[RPBE on rescaled rev-vdW-DF2 geometries] Ru in place of one Rh atom 4.5 Å below the stepped Rh(211) surface (remark: the same calculation in rev-vdW-DF2 missed its lab check on pure metals): substitution energy (Ru taken from solid Ru, Rh returned to solid Rh) = 0.05 eV
[RPBE on rescaled rev-vdW-DF2 geometries] Ta in place of one Si atom 1.5 Å below the Si-terminated CoSi2(111) surface (remark: the same calculation in rev-vdW-DF2 missed its lab check on pure metals; the thin clean slab is slightly more stable with its upper planes slid): substitution energy (Ta taken from solid Ta, Si returned to solid Si) = 0.50 eV, segregation energy (from the like site 6.1 Å deep, negative if this site is favored) = 0.01 eV
[r²SCAN+rVV10 on rescaled rev-vdW-DF2 geometries] In substituting for one Si atom at a depth of 4.2 Å in Si-terminated RhSi(011) (MnP structure), axes b < a < c (remark: the same calculation in rev-vdW-DF2 missed its lab check on pure metals): substitution energy (In taken from gaseous InH3 minus 3/2 H2, Si returned to solid Si) = 0.06 eV
[r²SCAN+rVV10 on rescaled rev-vdW-DF2 geometries] substitutional Zr on one Si site 4.4 Å below the Si-terminated (112) surface of tetragonal MoSi2 (remark: the same calculation in rev-vdW-DF2 missed its lab check on pure metals): substitution energy (Zr taken from solid Zr, Si returned to solid Si) = 1.37 eV
[BEEF-vdW on rescaled rev-vdW-DF2 geometries] Rh in place of one Ru atom 4.3 Å below the Al-terminated RuAl(100) surface (remark: the same calculation in rev-vdW-DF2 missed its lab check on pure metals): substitution energy (Rh taken from solid Rh, Ru returned to solid Ru) = -0.99 eV
[rev-vdW-DF2] S in place of one Al atom 4.9 Å below the Al/Sc-terminated Al3Sc(111) surface (remark: this method missed its lab check on pure metals): substitution energy (S taken from gaseous H2S minus H2, Al returned to solid Al) = -0.04 eV
[r²SCAN+rVV10 on rescaled rev-vdW-DF2 geometries] single sulfur atom substituted into the molybdenum lattice 3.0 Å beneath the (100) face (remark: the same calculation in rev-vdW-DF2 missed its lab check on pure metals): substitution energy (S taken from gaseous H2S minus H2, Mo returned to solid Mo) = 1.16 eV, segregation energy (from the like site 4.6 Å deep, negative if this site is favored) = -0.75 eV
[RPBE on rescaled rev-vdW-DF2 geometries] single molybdenum atom substituted into the ruthenium lattice 4.2 Å beneath the (0001) face (remark: the same calculation in rev-vdW-DF2 missed its lab check on pure metals): substitution energy (Mo taken from solid Mo, Ru returned to solid Ru) = -0.21 eV
[r²SCAN+rVV10 on rescaled rev-vdW-DF2 geometries] single chlorine atom substituted into the copper lattice 3.7 Å beneath the (110) face (remark: the same calculation in rev-vdW-DF2 missed its lab check on pure metals): substitution energy (Cl taken from gaseous HCl minus ½ H2, Cu returned to solid Cu) = 2.43 eV
[PBEsol on r²SCAN geometries] W on Ni's site in amorphous Ni60Nb40, mean over sites (remark: not checked against measurements; a learned potential made the glass; only 2 sites gave a value): substitution energy (against bulk W and bulk Ni) = 1.32 eV
[BEEF-vdW on rescaled rev-vdW-DF2 geometries] germanium substituting for a single silicon atom 0.6 Å beneath the nickel-terminated (100) surface of delta-Ni2Si, axes b < a < c (remark: the same calculation in rev-vdW-DF2 missed its lab check on pure metals; the clean slab may be magnetic): substitution energy (Ge taken from solid Ge, Si returned to solid Si) = 0.21 eV
[BEEF-vdW on rescaled rev-vdW-DF2 geometries] Sn_Ta defect 4.0 Å beneath the Al-terminated (110) surface of Al3Ta, Sn relaxes off the site (remark: the same calculation in rev-vdW-DF2 missed its lab check on pure metals): substitution energy (Sn taken from solid α-Sn, Ta returned to solid Ta) = 2.92 eV
[BEEF-vdW on rescaled rev-vdW-DF2 geometries] Cu in place of one Ir atom 4.4 Å below the Ir(111) surface (remark: the same calculation in rev-vdW-DF2 missed its lab check on pure metals): substitution energy (Cu taken from solid Cu, Ir returned to solid Ir) = 0.63 eV
[r²SCAN+rVV10 on rescaled rev-vdW-DF2 geometries] Si-terminated IrSi(011) slab with one Ti atom substituted for Si in its uppermost atomic plane, axes b < a < c (remark: the same calculation in rev-vdW-DF2 missed its lab check on pure metals): substitution energy (Ti taken from solid Ti, Si returned to solid Si) = 0.18 eV
[RPBE on rescaled rev-vdW-DF2 geometries] C in place of one Rh atom 0.2 Å below the Al/Rh-terminated RhAl(110) surface, C relaxes off the site (remark: the same calculation in rev-vdW-DF2 missed its lab check on pure metals): substitution energy (C taken from gaseous CH4 minus 2 H2, Rh returned to solid Rh) = 5.53 eV, segregation energy (from the like site 4.3 Å deep, negative if this site is favored) = -1.34 eV
[rev-vdW-DF2] Ga substituting for one Co atom at a depth of 0.2 Å in Al/Co-terminated CoAl(110) (remark: this method missed its lab check on pure metals): substitution energy (Ga taken from gaseous GaH3 minus 3/2 H2, Co returned to ferromagnetic solid Co) = -1.70 eV, segregation energy (from the like site 4.1 Å deep, negative if this site is favored) = -2.29 eV
[r²SCAN+rVV10 on rescaled rev-vdW-DF2 geometries] substitutional P on one Si site 2.5 Å below the Si-terminated (112) surface of tetragonal WSi2 (remark: the same calculation in rev-vdW-DF2 missed its lab check on pure metals): substitution energy (P taken from gaseous PH3 minus 3/2 H2, Si returned to solid Si) = -0.06 eV, segregation energy (from the like site 4.4 Å deep, negative if this site is favored) = 0.00 eV
[rev-vdW-DF2] P substituting for one Si atom at a depth of 3.1 Å in Si-terminated PtSi(011), axes b < a < c (remark: this method missed its lab check on pure metals): substitution energy (P taken from gaseous PH3 minus 3/2 H2, Si returned to solid Si) = 0.76 eV, segregation energy (from the like site 5.1 Å deep, negative if this site is favored) = 0.11 eV
[RPBE on rescaled rev-vdW-DF2 geometries] one ruthenium atom incorporated on the nickel sublattice of NiSi at 1.6 Å below the Ni/Si-terminated (010) face, axes b < a < c (remark: the same calculation in rev-vdW-DF2 missed its lab check on pure metals): substitution energy (Ru taken from solid Ru, Ni returned to ferromagnetic solid Ni) = -0.02 eV, segregation energy (from the like site 5.0 Å deep, negative if this site is favored) = -0.03 eV
[r²SCAN+rVV10 on rescaled rev-vdW-DF2 geometries] Cl in place of one Ni atom 4.3 Å below the Al-terminated NiAl(100) surface (remark: the same calculation in rev-vdW-DF2 missed its lab check on pure metals; the clean slab may be magnetic): substitution energy (Cl taken from gaseous HCl minus ½ H2, Ni returned to ferromagnetic solid Ni) = 4.55 eV
[BEEF-vdW on rescaled rev-vdW-DF2 geometries] Zr substituting for one Si atom at a depth of 4.6 Å in Si-terminated NiSi2(111) (remark: the same calculation in rev-vdW-DF2 missed its lab check on pure metals): substitution energy (Zr taken from solid Zr, Si returned to solid Si) = 0.16 eV
[rev-vdW-DF2] Cu in place of one Ta atom 0.8 Å below the Si-terminated TaSi2(10-12) surface (remark: this method missed its lab check on pure metals): substitution energy (Cu taken from solid Cu, Ta returned to solid Ta) = 1.62 eV, segregation energy (from the like site 4.2 Å deep, negative if this site is favored) = -1.70 eV
[rev-vdW-DF2] single silicon atom substituted into the niobium lattice 2.2 Å beneath the (110) face (remark: this method missed its lab check on pure metals): substitution energy (Si taken from solid Si, Nb returned to solid Nb) = -0.75 eV, segregation energy (from the like site 4.6 Å deep, negative if this site is favored) = 0.36 eV
[rev-vdW-DF2] O_Nb defect 1.2 Å beneath the Si-terminated (10-12) surface of NbSi2, O relaxes off the site (remark: this method missed its lab check on pure metals): substitution energy (O taken from gaseous H2O minus H2, Nb returned to solid Nb) = 1.57 eV, segregation energy (from the like site 4.1 Å deep, negative if this site is favored) = -2.44 eV